B_Si near the interface of SiO2 with the polar (0001) and (000-1) faces of 4H-SiC, SiC side of interface 2 between C-face 4H-SiC(000-1) and SiO2, depth 1.5 Å, site with bonds to 4 C; HSE06 (remark: one site in one model); net spin magnetic moment in charge state -1: 0.00 μ_B; length of the shortest bond formed by the B atom, with C, charge state -1: 1.739 Å; net atomic charge on the B atom from IAO population analysis, charge state -1: 0.06 e
isolated slab with 2 metal-atom layers built from bulk P42/nmc HfO2 in the (001) orientation, indexed in a 3.6 × 3.6 × 5.2 Å basis, double-sided H2O adsorption, 2 per side per 25 Å² cell; HSE06 on r²SCAN+rVV10 geometries (remark: the same calculation in r2SCAN+rVV10 missed its lab check; it may have no barrier to the lower form; only metastable); γ_surf (mean of both faces, relative to the crystal and free H2O at 0 K): 0.1 J/m2
aqueous cleavage of the Si-O bond of Si(OH)3-OAs(OH)2 (a cluster model of arsenic-doped oxide) by two HF, extra explicit H2O: 3, etchant: 1 mol/L, preassociated, mechanism: associative; ωB97M-V/SMD//B3LYP-D4 (remark: this method missed its lab check); relative Gibbs energy of the post-reaction complex (25 °C, separated reactants as zero): 2.2 kJ mol⁻¹
a parallel bilayer of CdI2-type PbCl2 in AbC AbC stacking, sites lettered from the bottom, anions in capitals; rev-vdW-DF2 (remark: not checked against measurements); computed VBM–CBM gap: 2.9 eV
Y- and Nb-codoped o-HfO2 (Pca2₁), Y at 6.25% and Nb at 6.25% of the cation sublattice, (001) film, ε_xx = ε_yy = 0%, single SQS cell (Hf28Y2Nb2O64), lowest unconstrained switching pathway found, 32 f.u. switched; r²SCAN+rVV10 (remark: not checked against measurements); ferroelectric switching barrier: 39.1 meV per formula unit
wurtzite AlN alloyed with Mg and Ge at 4.17% and 4.17% of the cation sites, respectively, cell relaxed to zero stress, single Al44Mg2Ge2N48 SQS, lowest-energy polarization inversion path found with no imposed uniformity, 48 f.u.; r²SCAN+rVV10; transition-state volume per cation: 21.37 Å³; axial ratio c/a of the saddle-point configuration: 1.619; computed VBM–CBM gap (at the transition state): 4.0 eV
solid Al(hmds)2(C7H13N)H (C7H13N has SMILES C1CN2CCC1CC2), molecular crystal, P-1 symmetry, primitive-cell Z = 2, hypothetical structure with the Ga analogue as template; rev-vdW-DF2 (remark: this method missed its lab check on differences between like compounds; melting and decomposition are ignored; this method overstates metal-organics' vapor pressures, on average over tenfold; this functional's sublimation energies depend on the pseudopotentials); log10 of the vapor pressure in Pa at 25 °C: -8.7; log10 of the vapor pressure in Pa at 200 °C: 0.7; log10 of the vapor pressure in Pa at 250 °C: 2.2; log10 of the vapor pressure in Pa at 300 °C: 3.5; sublimation temperature at 1 Torr vapor pressure: 519 K
GaN, Si substitutional on N, charge q = 0, spin moment 1 μ_B, orientationally averaged; HSE06 (partly with r²SCAN force constants) + T-matrix and Boltzmann transport (remark: the same calculation in r2SCAN missed its lab check; leaves out scattering by the defect's spin or reorientation; the change in the bonds probably reaches beyond the atoms calculated; rough, as it's largely extrapolated to long waves; from a small supercell, whose images affect the defect strongly); κ_ph (T = 300 K, n_def = 1 × 10²¹ cm⁻³): 21.2 W/m·K
amorphous InGaZnO4, reaction In-O + NH3 → In-NH2 + H-O of one molecule with one In-O bond, at one 2.12 Å bond picked for a low transition state, with the attacked In bonded to 6 O, and the leaving O to 1 Zn and 2 In at angles of 116° and 138° to the bond; transition-state theory on r²SCAN+rVV10 (remark: not checked against measurements; a learned potential made the glass; other bonds change too; may be several orders of magnitude too high; the search is unsure in glasses with a metal; no tunnelling or back reaction); decadic logarithm of the rate in s⁻¹, normalised per bond, with the dissolved molecules in equilibrium with 1 bar of gas at 25 °C: -7.4
cubic BN in F-43m, no. 216, O substitutional on N next to a C substitutional on B, charge +1, spin 1/2, about C3v symmetry, nucleus: C with 3 N at 1.44 Å, part of the defect and with the most spin; r²SCAN on HSE06 geometries; net spin within the atom's Voronoi cell: 0.693 electrons
Si(111), with one OH on each top Si atom, reaction O-H* + AlMe3 → O-AlMe2* + CH4 (first ligand exchange), simulation cell of area 1.15 nm²; rev-vdW-DF2//r²SCAN+rVV10 (remark: not checked against measurements; includes a rearrangement after desorption); desorption energy of the gas-phase product: -0.21 eV
CaF2 surface with (111) orientation, reaction Ca(OCH3)* + F* → Ca vacancy + CaF(OCH3)(g) at a top Ca atom (originally bonded to 7 F), cell area 1.52 nm²; RPBE//r²SCAN+rVV10 (remark: not checked against measurements); E_des(etch product): 4.54 eV
amorphous Ga-Zn oxide (Ga:Zn = 2:1), O atom (bonded to 2 Ga and 1 Zn; 3.98 Å from the defect) at an O vacancy holding two H (charge 0; as two H on metals; the missing O was bonded to 2 Ga and 1 Zn; nearest metals Ga at 1.7 Å, Zn at 1.8 Å, Ga at 2.1 Å, Ga at 3.0 Å and Ga at 3.3 Å); LAK on r²SCAN geometries (remark: such values missed their lab check; a learned potential made the glass); ¹⁷O quadrupole coupling constant (C_Q): 5.29 MHz
Ti5Si3 in P63/mcm, Be migration by the interstitial mechanism; optB86b-vdW on r²SCAN geometries (remark: not checked against measurements); E_m along [001]: 1.34 eV; migration energy for three-dimensional diffusion: 2.54 eV; solution energy at the highest saddle point, relative to bulk Be: 2.03 eV
H at an O vacancy site in amorphous In Zn oxide with In and Zn in the atomic ratio 5:1; HSE06 (remark: a learned potential made the glass; not checked against measurements; the RPA puts such levels lower in energy; some of its traps are shallow in r2SCAN, and may ionise in a larger cell; leaves out sites that trap nothing; at some sites another trap is over 1 eV lower); SD of the (+1/-1) CTL over sites: 0.27 eV
Mo(CO)6 on clean β-Si3N4(0001), non-dissociative adsorption, θ = 0.67 nm⁻²; r²SCAN+rVV10 (remark: the surface is metastable, as it has a lower form; at best metastable, as a reacted form is lower in r2SCAN+rVV10); surface deformation energy: 3.40 eV; E_def(adsorbate): 5.95 eV; adsorbate-surface interaction energy relative to the deformed fragments: -14.52 eV; nonlocal dispersion contribution to the adsorption energy: -0.67 eV
Si-site vacancy close to the SiO2/Si0.25Ge0.75(001) interface with relaxed Si0.25Ge0.75, at a depth of 2.4 Å in the Si0.25Ge0.75 from interface 1, with 2 Ge + 2 Si as nearest neighbors; HSE06 (remark: one site in one model; includes a wider rearrangement of the stack; not converged with the cell's size; this method missed its lab check); effective correlation energy U for defect charge q = -1: 0.25 eV
adsorbate-free Mo(110), C atom (bonded to 3 H and Si; one of 3 alike) of intact adsorbed SiMe3(OH), surface coverage 0.89 nm⁻²; r²SCAN on r²SCAN+rVV10 geometries; Bader effective charge of carbon in the ground state: -0.78 e; Bader charge on C in the core-hole state, including the charge of the hole: -1.46 e; increase in the adsorbate's Bader electron population with the core hole (an overestimate of the charge transfer): 0.32; initial-state ΔBE(C 1s) range across like atoms (max − min): 0.22 eV
the reaction RhCl(PF3)2* → Rh(PF3)2* + Cl* on Rh(111) precovered with 23.5 B per nm², 1.57 nm² cell; optB88-vdW//rev-vdW-DF2 (remark: the same calculation in rev-vdW-DF2 missed its lab check on clean surfaces' barriers; the surface itself rearranges; a bond is so stretched that an adsorbate may be little more than its pieces; the layer rearranges into a higher form than its reference, and a lower one may exist; it may split as it lands; the layer has a lower arrangement that the search missed; the search may have missed a lower arrangement of the layer; no saddle, and the path may rise further); top of the proposed energy profile, referenced to the adsorbed reactant: 0.16 eV
an O vacancy with added N near the interface of amorphous Al2O3 on ZnO(11-20), 0.5 Å into the ZnO from interface 1; TASK (remark: one site in one model; a metastable level in HSE06; includes a wider rearrangement of the stack; the same calculation in HSE06 missed its lab check); (+3/+2) charge transition level above the VBM of ZnO: 1.61 eV
two-step thermal ALD of NiSi (Ni(dmap)2 pulse, then Si3H8 pulse) on Ni,Si-terminated NiSi(010) in the b < a < c axis setting, doses: 10 Pa for 2 s then 100 Pa for 10 s, with 5 s purges, dmap: 1-dimethylamino-2-propoxide; a mean-field microkinetic model on rev-vdW-DF2 (worse than guessing on published processes) (remark: this model missed its lab check; growth from the precursor alone may be false; the precursor already loosens a ligand as it lands; the model has no sink for the precursor's carbon, so any that stays limits growth; saturation is unsure, as dense layers rebuild the surface; by-products leave only because the model's crowding weakens their binding; unlimited, CVD-like growth from an endless supply of gas, off the film's composition, with solid C favoured; the amount may depend on the film's assumed reach); net per-cycle Ni growth at 100 °C: 41 atoms/nm²; net per-cycle Si growth at 100 °C: 81 atoms/nm²; net per-cycle Ni growth at 200 °C: 44 atoms/nm²; net per-cycle Si growth at 200 °C: 89 atoms/nm²; net per-cycle Ni growth at 300 °C: 60 atoms/nm²; net per-cycle Si growth at 300 °C: 120 atoms/nm²
zinc-blende SiC (3C, F-43m) with 6.25% Zn substitution on the C sublattice (3.0×10²¹ dopants/cm³), neutral dopants in a periodic supercell, undoped r2SCAN lattice parameters, without SOC; r2SCAN (remark: not checked against measurements; the valence band edge is ill-defined); computed mean energy of the second-lowest majority-spin impurity band in the gap above the valence band edge: 1.24 eV; computed E_min − E_VBM of the second-lowest majority-spin impurity band in the gap: 0.88 eV; computed upper band edge of the second-lowest majority-spin defect band in the gap, relative to the valence band top: 1.62 eV; filled fraction of the second-lowest in-gap impurity band (majority spin): 100 %; localisation on Zn of the next-to-lowest majority-spin impurity band in the gap: 28 %; contribution of the neighbors of Zn to the second-lowest majority-spin impurity band in the gap: 27 %
substrate-free Hf0.5Zr0.5O2 film 6 cation layers thick, cut parallel to the (001) plane of the monoclinic P21/c crystal, Hf and Zr on alternating planes, 2×1 lateral cell, bare faces, 1 Ca_Hf + 1 V_O in each 53 Å² cell, dopants at the film centre; LDA on r²SCAN+rVV10 geometries (remark: not checked against measurements; its sign can depend on which middle layer the dopants took); Δ(ΔE_vac) on doping (higher minus lower vacuum-level face of the undoped film): 0.32 eV
amorphous In-Ga-Zn oxide (In:Ga:Zn = 2:1:2), H atom (of a hydroxyl; nearest O at 0.978 and 2.03 Å; its O has Zn at 1.98 Å (which has 4 O), In at 2.31 Å (5 O), In at 2.49 Å (5 O)) at interstitial H (charge -1; as a hydroxyl; nearest metals Zn at 2.4 Å, In at 2.5 Å, Zn at 2.7 Å, In at 2.9 Å and In at 3.0 Å); HSE06 on r²SCAN geometries (remark: such values missed their lab check, which had only other elements; a learned potential made the glass; it may ionize in a larger cell; metals trap two of the electrons, and in HSE06 such forms are almost never as stable as charge +1); electric quadrupole coupling constant C_Q of the ²H nucleus: 0.266 MHz; electric field gradient asymmetry parameter: 0.01
Pd(001)/w-AlN(0001)/Pd(001) capacitor in short circuit, film thickness 8 cation planes, face-centered cubic palladium strained in-plane to match the film, atomically sharp interfaces, single-domain state; LDA on r²SCAN+rVV10 geometries (remark: the same calculation in HSE06 missed its lab check); electron barrier height for polarization directed away from the interface: 3.21 eV; n-type SBH (polarization into the interface): 2.75 eV; hole barrier Φ_h at the interface with negative bound polarization charge: 1.09 eV; hole barrier Φ_h at the interface with positive bound polarization charge: 1.55 eV
Ru2Al3 in I4/mmm, Sb migration by the vacancy mechanism, starting from Sb on Ru's site and a vacancy of Ru, whose lowest pair has Sb moved to Al's site; PBEsol on r²SCAN geometries (remark: the same calculation in r2SCAN missed its lab check; an upper bound); Q at fixed vacancy concentration: 2.99 eV
transfer of one hydrogen atom from Ni(CH2CHCH2)2* to the surface, leaving Ni(CH2CHCH2)(CH2CHCH)*, on Al/Ni-terminated NiAl(110) with Ni preadsorbed at an areal density of 22.4 nm⁻², A = 0.94 nm²; RPBE//rev-vdW-DF2 (remark: the surface itself rearranges; the layer rearranges into a higher form than its reference, and a lower one may exist; an adsorbed state may be short-lived); forward activation barrier from the adsorbed reactant: 1.32 eV
oxygen atom transfer between RuCl2(CO)2 and N2O to give RuOCl2(CO)2 and N2 in the gas phase; ωB97M-V//ωB97X-D3(BJ) (remark: this method missed its lab check on transition metals' reaction enthalpies; spin-contaminated; a ground state's spin is unsure); reaction enthalpy ΔH_r (298 K): -83.1 kJ mol⁻¹; Gibbs free energy of reaction at 100 °C and 1 bar: -84.0 kJ mol⁻¹; Gibbs free energy of reaction at 200 °C and 1 bar: -84.5 kJ mol⁻¹; Gibbs free energy of reaction at 300 °C and 1 bar: -85.2 kJ mol⁻¹; Gibbs free energy of reaction at 400 °C and 1 bar: -85.9 kJ mol⁻¹
the transition state of the gas-phase protolysis SiHCl(OH)2 + H2O → SiH(OH)3 + HCl, singlet path; ωB97X-D3(BJ); length of the developing hydrogen–chlorine bond: 2.13 Å; MBO(H···Cl) for the bond being formed: 0.12
bare amorphous Al2O3, one impact of a neutral 35 eV Ar atom, incident along the normal, aimed at a point 0.1 Å from the middle of the widest gap between the top atoms, on a line that passes 0.60 Å from O 1.6 Å below the top and 1.78 Å from Al 1.7 Å below the top, slab at 0 K; r²SCAN molecular dynamics (remark: not checked against measurements; one trajectory, not a mean; a learned potential made the glass); kinetic energy of the reflected argon atom: 2.91 eV; kinetic energy of reflected argon normalised to its impact energy (E/E_0): 8.3 %; angle of emergence of the backscattered Ar from the normal: 21 °; angle between the incident and final velocities of the scattered Ar: 159 °
(111) surface of germanium with one H atop every top-layer Ge atom, etch step (*Ge)SiBr3 + H(g) → *Ge• + SiHBr3(g) (H• breaking the last Si-Ge back bond, from the Si side), cell area 1.25 nm²; RPBE//r²SCAN+rVV10 (remark: r2SCAN+rVV10 missed its lab check on barriers; no saddle was found; semilocal DFT tends to lower or remove radicals' barriers); overall barrier height with desorption, max(E_j − E_i) for state j after state i: 0.00 eV
(100) slab in vacuum with 7 cation layers cleaved from bulk rock-salt MgO (space group Fm-3m), 3×3 lateral cell (79 Å²), no adsorbates, 1 substitutional Ba at Mg sites, dopants in cation layer 1 from the surface; PBEsol on r²SCAN+rVV10 geometries (remark: the same calculation in r2SCAN+rVV10 missed its lab check); Ba segregation energy relative to the film center, negative if favourable: -5.022 eV per Ba